DFT results

RPBE ΔSCF on r2SCAN+rVV10 geometries gives a Si atom (bonded to 2 H, and to Co and Si of the surface) of intact adsorbed SiH2 on adsorbate-free (111) surface of CoSi2 with Si/Co/Si as its top three atomic layers (at a coverage of 0.91/nm²) (remark: not checked against measurements) a ΔBE(Si 2p3/2) vs. Si bonded to 2 H in gas-phase SiH2, after adding the work function Φ of the adsorbate-free surface of -3.92 eV.
HSE06 hybrid DFT predicts that PdYSi (Pmmn) (r2SCAN-optimized geometry with lattice parameters a < c < b) has a ballistic conductance per unit area across the (111) plane of 0.337 ×10¹⁵ S/m².
RPBE//r2SCAN+rVV10 predicts that the ligand transfer F* + BCl3 → Cl* + BFCl2, which hands Cl to a top Zr atom (originally bonded to 5 F and 3 O) on F-terminated m-ZrO2(-111) (18.0 F nm⁻²) (1.33 nm² slab cell) (remark: not checked against measurements; the starting site has a lower form; the surface is metastable, as it has a lower form) has an E_ads before reaction (negative = bound) of 0.35 eV, a reaction energy from the separated reactants to the separated products of 0.01 eV and an energy of reaction from the isolated reactants to the adsorbed products, without desorption of 1.47 eV.
r2SCAN with half a core hole gives an O atom (neighbours Ga at 1.87 Å (which has 3 O), Zn at 2.04 Å (4 O), In at 2.18 Å (5 O), In at 2.29 Å (6 O); 3.25 Å from the defect) at an O vacancy (charge 0; the missing O was bonded to 1 In and 2 Ga; nearest metals Ga at 1.7 Å, In at 2.0 Å, Ga at 2.1 Å, Ga at 3.0 Å and Zn at 3.3 Å) in a-InGaZnO4 (cooling rate 270 K/ps) (remark: such values missed their lab check; a learned potential made the glass) an O K-edge absorption onset shift relative to the same atom without the defect of -0.81 eV and a ΔE_centroid (O K-edge XAS, relative to the same atom without the defect) of 0.16 eV.